According to DFT-r2SCAN, Ni_Si in 4H-silicon carbide (No. 186) (on the hexagonal site of Si, net spin 2 μB at charge 0 and 3 μB at charge -1) has a mass-weighted structural difference ΔQ = (Σ mi ΔR_i²)^½ between charge states 0 and -1 of 0.65 amu^½ Å and a maximum atomic displacement between charge states 0 and -1 of 0.05 angstrom.
At the HISS level, Fe_Si in zinc blende Si0.5Ge0.5 (an ordered alloy, net spin 4 μB at charge 0 and 5 μB at charge -1) (remark: the spin is unsure) shows a mass-weighted structural difference ΔQ = (Σ mi ΔR_i²)^½ between charge states 0 and -1 of 1.34 amu^½ Å and a maximum atomic displacement between charge states 0 and -1 of 0.07 angstrom.
At the DFT-HSE06 level, v_O in IGZO (InGaZnO4) (No. 10) (with its cations ordered, on the O site with 1 Ga + 3 In neighbours at a mean 2.15 Å, net spin 0 μB at charge +2 and 1 μB at charge +1, in a metastable form at charge +1) (remark: one charge is never the lowest (negative U)) shows a mass-weighted structural difference ΔQ = (Σ mi ΔR_i²)^½ between charge states +2 and +1 of 3.62 amu^½ Å and a maximum atomic displacement between charge states +2 and +1 of 0.24 angstrom.
According to DFT-r2SCAN, N_i in β-silicon nitride (net spin 1 μB at charge -2 and 0 μB at charge -3, in a metastable form at charge -2) (remark: one charge is never the lowest (negative U); an unsure charge correction) has a mass-weighted structural difference ΔQ = (Σ mi ΔR_i²)^½ between charge states -2 and -3 of 1.37 amu^½ Å and a maximum atomic displacement between charge states -2 and -3 of 0.11 angstrom.
At the HISS level, a vacancy of Si next to interstitial Li in diamond cubic Si (Fd-3m) (net spin 2 μB at charge +1 and 3 μB at charge 0) (remark: the spin is unsure) shows a mass-weighted structural difference ΔQ = (Σ mi ΔR_i²)^½ between charge states +1 and 0 of 1.91 amu^½ Å and a maximum atomic displacement between charge states +1 and 0 of 0.44 angstrom.
At the DFT-r2SCAN level, v_Al in α-alumina (net spin 2 μB at charge +1 and 3 μB at charge 0, in a metastable form at charge +1) (remark: may be a broken-symmetry spin state; the spin is unsure) shows a mass-weighted structural difference ΔQ = (Σ mi ΔR_i²)^½ between charge states +1 and 0 of 1.15 amu^½ Å and a maximum atomic displacement between charge states +1 and 0 of 0.11 angstrom.
According to DD-r2SCAN, Hg_Zr in monoclinic zirconia (No. 14) (net spin 1 μB at charge -3 and 0 μB at charge -4) (remark: one charge is never the lowest (negative U); it has rearranged away from the named sites) has a mass-weighted structural difference ΔQ = (Σ mi ΔR_i²)^½ between charge states -3 and -4 of 6.72 amu^½ Å and a maximum atomic displacement between charge states -3 and -4 of 0.43 angstrom.
At the DD-r2SCAN level, Sb on N's site in wurtzite GaN (P63mc) (net spin 1 μB at charge +1 and 0 μB at charge 0) shows a mass-weighted structural difference ΔQ = (Σ mi ΔR_i²)^½ between charge states +1 and 0 of 1.46 amu^½ Å and a maximum atomic displacement between charge states +1 and 0 of 0.09 angstrom.